r2SCAN run on LiTaB3 (space group R-3m, #166) finished: magnetization M = 0.00 Bohr magnetons per atom
r2SCAN run on Zn4TeO7 (space group F-43m, #216) finished: theoretical density = 5.31 g cm⁻³, signed distance to the hull of all other phases (positive above) = 123 meV atom⁻¹, E_coh per atom = 3.71 eV/atom
r2SCAN run on Hf2TiC2 (space group C2/m, #12) finished: incompressibility = 187 GPa
r2SCAN run on Zr5Al3C (space group P6_3/mcm, #193), (11-22) facet finished: workfunction = 3.62 eV
r2SCAN run on ZnBeSi2N4 (space group Pc, #7), (110) facet (remark: may be polar) finished: surface formation energy = 2.41 J m⁻²
r²SCAN+rVV10 run on HfGe2MoTe3O2F16 (space group C2, #5) finished: heat of formation = -2.54 eV/atom
r2SCAN run on CaUSb2 (space group R-3m), (10-17) surface finished: workfunction = 3.70 eV
r2SCAN run on V9N4 (space group R-3m) finished: incompressibility = 268 GPa
r2SCAN run on Cs2Ac2Ta3NbO14 (space group P4mm, #99) finished: magnetization M = 0.00 Bohr magnetons per atom
r2SCAN run on YRu2 (space group P6_3/mmc, #194), (10-10) facet finished: surface formation energy = 1.96 J m⁻²
r2SCAN run on K2CeY2Zr2O10 (space group I4/mmm, #139) finished: atomic volume = 14.9 A^3/atom
r2SCAN run on Li8PbBi2ZnO12 (space group P2) finished: magnetization M = 0.00 Bohr magnetons per atom
r2SCAN run on LiTaAl2 (space group P4/mmm, #123), (001) facet finished: surface formation energy = 1.00 J m⁻²
r2SCAN run on Ba2GeN2 (space group P4_2/mbc, #135), neutral nitrogen vacancy defect (Vac_N) finished: vacancy-induced change in total magnetic moment = 0.00 μB
LDA run on GaTh2N2 (space group P4/nmm, #129), (110) facet finished: workfunction = 2.59 eV
DD-r²SCANH with spin-orbit coupling run on KZnH3 (space group C2/c, #15) finished: energy by which the lowest direct gap exceeds the band gap with the DD-r2SCANH functional = 0.02 eV
DD-r²SCANH run on Er2O2(CN2) (space group P-3m1, #164) (remark: 4f levels left out) finished: energy by which the lowest direct gap exceeds the band gap with the DD-r2SCANH functional = 0.00 eV
r²SCAN+U run on CoV3O9 (space group C2/c, #15) finished: magnetization M = 0.00 Bohr magnetons per atom
r2SCAN run on MgFeIr (space group P4/nmm, #129) finished: elastic shear modulus = 65 GPa, Young's modulus (Y) = 159 GPa
r2SCAN run on ScRe3N6 (space group P6322), neutral N vacancy finished: vacancy-induced change in total magnetic moment = 1 μB
HSE06 run on K2GeO3 (space group Cmc2_1, #36) finished: heat of formation = -1.79 eV/atom
r2SCAN run on Sr23O22(O2)2 (space group P4/mmm, #123) (remark: the magnetic order is undecided) finished: max. atomic moment = 0.27 μB, μ_0M = 0.03 T, magnitude of the spin polarisation of the Fermi-level density of states = 100 %, FM stabilisation energy against the most favourable competing order = 0.0 meV per magnetic atom
r²SCAN+rVV10 run on CsBa6Ti3Ru2O18 (space group P-3m1, #164) finished: max. atomic moment = 1.12 μB, μ_0M = 0.00 T, magnitude of the spin polarisation of the Fermi-level density of states = 0.00 %, FM stabilisation energy against the most favourable competing order = -6 meV per magnetic atom
r2SCAN run on Sr16Bi7PdPtSc7O48 (space group P1, #1) finished: calculated energy gap including spin-orbit interaction = 0.66 eV
PBEsol run on Zr3Ta2Ga3C (space group P6_3/mcm, #193), (21-30) facet finished: workfunction = 4.55 eV
HSE06+D3 run on WMoSe4 (space group Pmma) finished: magnetization M = 0.00 Bohr magnetons per atom
the study of adsorption in BEEF-vdW (on RPBE's structures) run on Ti17Ta3PtAu11C16 (space group P-3m1, #164), (0001) facet, slab: large finished: standard deviation of the hydrogen adsorption energy over the BEEF-vdW ensemble = 0.12 eV, σ(E_ads) of OH from the BEEF-vdW ensemble = 0.18 eV, BEEF-vdW ensemble uncertainty in the adsorption energy difference between H and OH = 0.20 eV
r²SCANh run on Zn2InGaO5 (space group R3m) finished: magnetization M = 0.00 Bohr magnetons per atom
r2SCAN run on Cu23Au7Tl2 (space group I4/mmm) finished: theoretical density = 11.95 g cm⁻³, signed distance to the hull of all other phases (positive above) = 41 meV atom⁻¹, E_coh per atom = 3.67 eV/atom, total DOS at the Fermi energy = 0.27 per eV per atom
r²SCAN+rVV10 run on V2F9 (space group P2_1/c, #14) finished: incompressibility = 20 GPa
r2SCAN run on YFeB4 (space group Pbam, #55) finished: atomic volume = 9.6 A^3/atom
r²SCAN+rVV10 run on Sr5TeSe4 (space group R-3m, #166) finished: elastic shear modulus = 29 GPa, Young's modulus (Y) = 72 GPa